According to PET-OMat-S (machine-learned potential), Ti$_{5}$SnN$_{6}$ (space group C2/m) has a G$_{H}$ of 106.7 GPa, a VRH-averaged elastic modulus E of 277.9 GPa, a Poisson's ratio (Voigt–Reuss–Hill average) of 0.303, an isotropic aggregate V$_{P}$ of 7.921 km s⁻¹, a transverse acoustic velocity v$_{T}$ in polycrystalline form of 4.213 km s⁻¹ and a Debye characteristic temperature from elastic data of 646.7 K. According to r2SCAN+rVV10, TaW$_{2}$N$_{3}$ (space group P$\bar{6}$m2) (biaxially strained by +2% in the (0001) plane) has a volume of 10.6 Å³/atom. According to PBE, ScIn$_{4}$AlN$_{6}$ (space group Cm) has a harmonic mean of the directional hole effective masses of 1.384 m₀. According to PET-OMat-S (machine-learned potential), CaCu5-type lanthanum pentanickel (space group P6/mmm) (biaxially strained by +3% in the (11$\bar{2}$0) plane) has a strain energy of 15.98 meV per atom and a mean in-plane stress (negative in compression) of 5.785 GPa. At the WC level, In$_{3}$GaBi$_{4}$ (space group P$\bar{4}$3m) shows a heat of formation of 0.06 eV/atom. At the PBEsol level, RhPt (space group R$\bar{3}$m) shows an electronic DOS in a window of about ±0.2 eV centered on the Fermi energy of 1.684 states/eV per atom and an average Fermi velocity of 4.353 10⁵ m/s. According to PBE+D4, Ga$_{2}$AlAs$_{3}$ (space group P3m1) (biaxially strained by -2.4% in the (10$\bar{1}$0) plane) has a volume of 22.0 Å³/atom. At the LAK level, Pb$_{5}$Si$_{2}$C$_{3}$ (space group Cm) (remark: doubtful) shows an electronic DOS in a window of about ±0.2 eV centered on the Fermi energy of 0.315 states/eV per atom.